DFT results

Ga impurity at the Σ9 (221)[1-10] symmetric tilt grain boundary in face-centered cubic Cu (solute swapped for a Cu atom 2.2 Å from the plane of the boundary, one per 0.77 nm² of boundary area) was studied in r²SCAN (remark: this method missed its lab check), where its solute segregation energy, referenced to a substitutional site in bulk Cu (negative values favour segregation) equals -0.04 eV.